- ordered Zr0.5Ti0.5As(11-20) slab (space group P-3m1, no. 164), 5.5 Å thick layer: LDA calculated bandgap energy 0.00 eV
- Ta2AgAl3 (space group P63/mmc): EAM (force field) (remark: doubtful: it relaxed to a cell whose proportions differ from the given one's by over 8%) K_0 125 GPa
- TiMoC2 (space group R-3m), Pb substituting for Mo, 1 in 7: r2SCAN a-axis lattice constant 3.105 angstrom, unit-cell edge length c 15.19 angstrom, doped-site bond distance d_avg, averaged over the 6 nearest neighbours 2.317 angstrom, relative change in volume per atom 3.599 %
- TaTi4Hf3N8 (space group R-3m, no. 166), neutral Vac(Ti) center (site 1 of 2), 32-atom simulation cell: PBEsol mean density of states in a window of roughly ±0.4 eV centred on E_F 0.330 states/eV per atom
- CrGeO4 (space group I41md, no. 109): LAK magnetic moment 0.33 μB/atom
- ordered In0.8Al0.2P0.8As0.2 (space group I-4m2, no. 119): r2SCAN transverse elastic wave velocity in the polycrystal 2.808 km/s, θ_D from elastic constants 318.1 K
- SrBiSe2F, Si substituting for Bi in a sheet, 1 in 4: HISS (remark: doubtful) workfunction 4.69 eV
- InAgTe2 (space group I-42d, no. 122), Hf(In) center, on 1 of 8 sublattice sites: LDA (remark: doubtful: it includes the strain energy of another functional's geometry) energy of substitution 0.44 eV
- AgLa2Sr(110) slab (space group P4mm, no. 99), 5.3 Å thick layer: HSE03 mean density of states in a window of roughly ±0.2 eV centred on E_F 0.876 states/eV per atom
- orthorhombic PdS2, isolated sheet, 1 ML: rev-vdW-DF2 conduction band minimum below the vacuum level 4.47 eV
- UPdGa (space group P-62m), (10-10) surface, 17.6 Å film: PBEsol mean density of states in a window of roughly ±0.2 eV centred on E_F 1.935 states/eV per atom, spin polarization around the Fermi energy 69.64 %, largest local magnetic moment (spin contribution) 2.308 μ_B
- Rb2CdF4 (space group I4/mmm): PBEsol ΔH_f -2.51 eV/atom